Computed values

With DFT-r2SCAN, we obtain for orthorhombic BaPdAl (Pbcm, orthorhombic) a nearest neighbours (Pd–Al) of 2.60 Å and a nearest neighbours (Ba–Pd) of 3.20 Å.
With DFT-r2SCAN, we obtain for hexagonal VMoGaC (P-6m2, hexagonal) a nearest neighbours (V–C) of 2.02 Å, a nearest neighbours (Mo–C) of 2.11 Å, a nearest neighbours (V–Ga) of 2.68 Å and a nearest neighbours (Mo–Ga) of 2.75 Å.
Calculations on monoclinic La2RhZnIn (P21/m, monoclinic) with DFT-r2SCAN yield a nearest neighbours (Rh–Zn) of 2.55 Å, a nearest neighbours (Zn–In) of 2.74 Å and a nearest neighbours (La–Rh) of 2.76 Å.
Calculations on Pd3AgAu3 (P63/m) with DFT-r2SCAN yield a nearest neighbours (Pd–Au) of 2.78 Å and a nearest neighbours (Ag–Au) of 2.82 Å.
Calculations on monoclinic Ag8Zn2In (C2/m, monoclinic) with DFT-r2SCAN yield a nearest neighbours (Ag–Zn) of 2.75 Å and a nearest neighbours (Ag–In) of 2.87 Å.
With DFT-r2SCAN, we obtain for orthorhombic Tm6Co2Ga (Immm, orthorhombic) a nearest neighbours (Co–Co) of 2.20 Å, a nearest neighbours (Tm–Co) of 2.65 Å and a nearest neighbours (Tm–Ga) of 2.95 Å.
Calculations on orthorhombic rubidium trisulfide (Cmc21, orthorhombic) with r2SCAN+rVV10 yield a nearest neighbours (S–S) of 2.09 Å and a nearest neighbours (Rb–S) of 3.23 Å.
With r2SCAN+rVV10, we obtain for monoclinic Cs3GeCl6 (P21/c, monoclinic) a nearest neighbours (Ge–Cl) of 2.46 Å and a nearest neighbours (Cs–Cl) of 3.28 Å.
Calculations on CmCuZnAs2 (P3m1) with DFT-r2SCAN yield a nearest neighbours (Cu–As) of 2.48 Å, a nearest neighbours (Zn–As) of 2.48 Å and a nearest neighbours (Cm–As) of 2.90 Å.
With DFT-r2SCAN, we obtain for hexagonal Sr2NiZn2As3 (P63/mmc, hexagonal) a nearest neighbours (Ni–As) of 2.40 Å, a nearest neighbours (Zn–As) of 2.51 Å and a nearest neighbours (Sr–As) of 3.13 Å.
Calculations on monoclinic Ba2Pt6SnSi (C2/m, monoclinic) with DFT-r2SCAN yield a nearest neighbours (Pt–Si) of 2.42 Å, a nearest neighbours (Pt–Sn) of 2.67 Å and a nearest neighbours (Ba–Pt) of 3.21 Å.
With r2SCAN+rVV10, we obtain for monoclinic C16H14Cu2I2N4S2 (P21/c, monoclinic) a nearest neighbours (C–H) of 1.08 Å, a nearest neighbours (C–N) of 1.33 Å, a nearest neighbours (C–C) of 1.38 Å, a nearest neighbours (C–S) of 1.75 Å, a nearest neighbours (Cu–N) of 1.94 Å and a nearest neighbours (Cu–I) of 2.50 Å.
With r2SCAN+U, we obtain for monoclinic Li4MnTaO6 (C2, monoclinic) a nearest neighbours (Mn–O) of 1.91 Å, a nearest neighbours (Ta–O) of 1.97 Å and a nearest neighbours (Li–O) of 2.03 Å.
With DFT-r2SCAN, we obtain for tetragonal Pd2Zn (I4/mmm, tetragonal) a nearest neighbours (Pd–Zn) of 2.59 Å.
Calculations on trigonal Ba6Rh2Pt (P-31m, trigonal) with DFT-r2SCAN yield a nearest neighbours (Ba–Rh) of 3.07 Å and a nearest neighbours (Ba–Pt) of 3.21 Å.
Calculations on Pu2H4Se (R-3m) with DFT-r2SCAN yield a nearest neighbours (Pu–H) of 2.24 Å and a nearest neighbours (H–Se) of 2.99 Å.
Calculations on orthorhombic CsMgGaF6 (Imma, orthorhombic) with DFT-r2SCAN yield a nearest neighbours (Ga–F) of 1.87 Å, a nearest neighbours (Mg–F) of 1.94 Å and a nearest neighbours (Cs–F) of 3.05 Å.
With r2SCAN+rVV10, we obtain for orthorhombic Sr2HgBi2 (Cmc21, orthorhombic) a nearest neighbours (Hg–Bi) of 2.96 Å and a nearest neighbours (Sr–Bi) of 3.31 Å.
With DFT-r2SCAN, we obtain for rhombohedral Cs2TmZn3F12 (R-3m, rhombohedral) a nearest neighbours (Zn–F) of 1.94 Å, a nearest neighbours (Tm–F) of 2.13 Å and a nearest neighbours (Cs–F) of 3.24 Å.
Calculations on trigonal KCeCdBr6 (P-31c, trigonal) with r2SCAN+U yield a nearest neighbours (Cd–Br) of 2.80 Å, a nearest neighbours (Ce–Br) of 2.93 Å and a nearest neighbours (K–Br) of 3.30 Å.
With r2SCAN+rVV10, we obtain for KLaP2Se6 (P21/c) a nearest neighbours (P–Se) of 2.16 Å, a nearest neighbours (La–Se) of 3.10 Å and a nearest neighbours (K–Se) of 3.29 Å.
Calculations on cubic HfAg2Zn (Fm-3m, cubic) with DFT-r2SCAN yield a nearest neighbours (Ag–Zn) of 2.82 Å and a nearest neighbours (Hf–Ag) of 2.82 Å.
Calculations on rhombohedral GaZr4Se8 (R-3m, rhombohedral) with r2SCAN+rVV10 yield a nearest neighbours (Zr–Se) of 2.69 Å and a nearest neighbours (Ga–Se) of 2.82 Å.
Calculations on hexagonal GdHTe (P-6m2, hexagonal) with DFT-r2SCAN yield a nearest neighbours (Gd–H) of 2.33 Å and a nearest neighbours (Gd–Te) of 3.16 Å.
With DFT-r2SCAN, we obtain for tetragonal Mg4Pd3In (P4/mmm, tetragonal) a nearest neighbours (Mg–Pd) of 2.72 Å and a nearest neighbours (Mg–In) of 2.92 Å.
Calculations on monoclinic TiRh4Pt4 (Cm, monoclinic) with DFT-r2SCAN yield a nearest neighbours (Rh–Rh) of 2.67 Å, a nearest neighbours (Rh–Pt) of 2.69 Å, a nearest neighbours (Ti–Rh) of 2.69 Å and a nearest neighbours (Pt–Pt) of 2.71 Å.
With DFT-r2SCAN, we obtain for tetragonal YPd2Sn2 (P4/nmm, tetragonal) a nearest neighbours (Pd–Sn) of 2.56 Å and a nearest neighbours (Y–Sn) of 3.34 Å.
With r2SCAN+rVV10, we obtain for Ga2SnI8 (C2/m) a nearest neighbours (Ga–I) of 2.52 Å and a nearest neighbours (Sn–I) of 3.16 Å.
Calculations on hexagonal Hf3RhCu2Al3 (P-62m, hexagonal) with DFT-r2SCAN yield a nearest neighbours (Cu–Al) of 2.49 Å, a nearest neighbours (Rh–Al) of 2.58 Å and a nearest neighbours (Hf–Rh) of 2.73 Å.
With r2SCAN+U, we obtain for monoclinic La2MgMoO6 (P21/c, monoclinic) a nearest neighbours (Mo–O) of 2.01 Å, a nearest neighbours (Mg–O) of 2.05 Å and a nearest neighbours (La–O) of 2.40 Å.
Calculations on monoclinic SrZnAl (C2/m, monoclinic) with DFT-r2SCAN yield a nearest neighbours (Zn–Al) of 2.68 Å and a nearest neighbours (Sr–Zn) of 3.21 Å.
With DFT-r2SCAN, we obtain for hexagonal VCoIr (P63/mmc, hexagonal) a nearest neighbours (V–Co) of 2.35 Å and a nearest neighbours (Ir–Ir) of 2.62 Å.